Computed values

## gaseous c-C3F6O, name: hexafluoropropylene oxide
binary-encounter-Bethe (BEB) theory on G0W0 levels//ωB97X-D3(BJ) results
remark: not checked against measurements
electron energy at the peak of the ionization cross section: 118 eV

## gaseous SeH(NHMe), name: hydrido(methylamido)selenium
binary-encounter-Bethe (BEB) theory on G0W0 levels//ωB97X-D3(BJ) results
remark: not checked against measurements
electron energy at the peak of the ionization cross section: 67 eV

## gaseous BMe2(SiMe3), name: dimethyl(trimethylsilyl)borane
binary-encounter-Bethe (BEB) theory on G0W0 levels//ωB97X-D3(BJ) results
remark: not checked against measurements
electron energy at the peak of the ionization cross section: 68 eV

## gaseous PCl3, name: phosphorus trichloride
binary-encounter-Bethe (BEB) theory on G0W0 levels//ωB97X-D3(BJ) results
remark: not checked against measurements
electron energy at the peak of the ionization cross section: 68 eV

## gaseous Ga(acac)2, name: bis(acetylacetonato)gallium
binary-encounter-Bethe (BEB) theory on G0W0 levels//ωB97X-D3(BJ) results
remark: not checked against measurements
electron energy at the peak of the ionization cross section: 80 eV

## gaseous SbFCl, name: chlorofluoroantimony
binary-encounter-Bethe (BEB) theory on G0W0 levels//ωB97X-D3(BJ) results
remark: not checked against measurements
electron energy at the peak of the ionization cross section: 71 eV

## gaseous Si(OtBu)3, name: tris(tert-butoxo)silicon
binary-encounter-Bethe (BEB) theory on G0W0 levels//ωB97X-D3(BJ) results
remark: not checked against measurements
electron energy at the peak of the ionization cross section: 76 eV

## gaseous Sb(OEt)2, name: diethoxoantimony
binary-encounter-Bethe (BEB) theory on G0W0 levels//ωB97X-D3(BJ) results
remark: not checked against measurements
electron energy at the peak of the ionization cross section: 74 eV

## gaseous COBr, name: bromooxocarbon
binary-encounter-Bethe (BEB) theory on G0W0 levels//ωB97X-D3(BJ) results
remark: not checked against measurements
electron energy at the peak of the ionization cross section: 74 eV

## gaseous In(dmp), name: (3-dimethylaminopropyl)indium
binary-encounter-Bethe (BEB) theory on G0W0 levels//ωB97X-D3(BJ) results
remark: not checked against measurements
electron energy at the peak of the ionization cross section: 70 eV

## gaseous GaH2(NH3), name: amminedihydridogallium
binary-encounter-Bethe (BEB) theory on G0W0 levels//ωB97X-D3(BJ) results
remark: not checked against measurements
electron energy at the peak of the ionization cross section: 66 eV

## gaseous SrO, name: strontium monoxide
binary-encounter-Bethe (BEB) theory on G0W0 levels//ωB97X-D3(BJ) results
remark: not checked against measurements
electron energy at the peak of the ionization cross section: 50 eV

## gaseous Mg(OH)(OEt), name: ethoxo(hydroxo)magnesium
binary-encounter-Bethe (BEB) theory on G0W0 levels//ωB97X-D3(BJ) results
remark: not checked against measurements
electron energy at the peak of the ionization cross section: 76 eV

## gaseous Ge(NMe2)4, name: tetrakis(dimethylamino)germane
binary-encounter-Bethe (BEB) theory on G0W0 levels//ωB97X-D3(BJ) results
remark: not checked against measurements
electron energy at the peak of the ionization cross section: 72 eV

## gaseous InCpCl2, name: dichloro(cyclopentadienyl)indium
binary-encounter-Bethe (BEB) theory on G0W0 levels//ωB97X-D3(BJ) results
remark: not checked against measurements
electron energy at the peak of the ionization cross section: 72 eV

## gaseous Ge(NH2), name: amidogermanium
binary-encounter-Bethe (BEB) theory on G0W0 levels//ωB97X-D3(BJ) results
remark: not checked against measurements
electron energy at the peak of the ionization cross section: 58 eV

## gaseous ZnCl(NC4H8), name: chloro(pyrrolidino)zinc
binary-encounter-Bethe (BEB) theory on G0W0 levels//ωB97X-D3(BJ) results
remark: not checked against measurements
electron energy at the peak of the ionization cross section: 77 eV

## gaseous ZnCl(NMe2), name: chloro(dimethylamido)zinc
binary-encounter-Bethe (BEB) theory on G0W0 levels//ωB97X-D3(BJ) results
remark: not checked against measurements
electron energy at the peak of the ionization cross section: 78 eV

## gaseous Si(allyl)F3, name: (allyl)trifluorosilane
binary-encounter-Bethe (BEB) theory on G0W0 levels//ωB97X-D3(BJ) results
remark: not checked against measurements
electron energy at the peak of the ionization cross section: 91 eV

## gaseous SiEt2, name: diethylsilicon
binary-encounter-Bethe (BEB) theory on G0W0 levels//ωB97X-D3(BJ) results
remark: not checked against measurements
electron energy at the peak of the ionization cross section: 66 eV

## gaseous AlH2(hmds), name: (bis(trimethylsilyl)amido)dihydridoaluminium
binary-encounter-Bethe (BEB) theory on G0W0 levels//ωB97X-D3(BJ) results
remark: not checked against measurements
electron energy at the peak of the ionization cross section: 68 eV

## gaseous Zn(OH)(hfac), name: (hexafluoroacetylacetonato)(hydroxo)zinc
binary-encounter-Bethe (BEB) theory on G0W0 levels//ωB97X-D3(BJ) results
remark: not checked against measurements
electron energy at the peak of the ionization cross section: 112 eV

## gaseous BCl2(NHtBu), name: (tert-butylamino)dichloroborane
binary-encounter-Bethe (BEB) theory on G0W0 levels//ωB97X-D3(BJ) results
remark: not checked against measurements
electron energy at the peak of the ionization cross section: 72 eV

## gaseous P(SiMe3)Cl2, name: dichloro(trimethylsilyl)phosphine
binary-encounter-Bethe (BEB) theory on Hartree-Fock orbitals with an ωB97M-V threshold results
remark: not checked against measurements
electron energy at the peak of the ionization cross section: 69 eV